GGA-PBEsol predicts that Nb2Pd in C2/m has a DOS within ~0.4 eV of EF of 0.754 states/eV per atom.
r2SCAN meta-GGA gives MgLaScIn in Imm2 a DOS within ~0.4 eV of EF of 0.714 states/eV per atom.
HSE06 hybrid DFT gives CrMoAu10 in C2/m a DOS within ~0.4 eV of EF of 0.314 states/eV per atom, a spin polarisation in the vicinity of the Fermi level of 7.27 % and a largest local spin magnetic moment μ_spin of 4.177 Bohr magnetons.
r2SCAN meta-GGA predicts that Ti5MoC3N3 in P3m1 has a DOS within ~0.4 eV of EF of 0.343 states/eV per atom.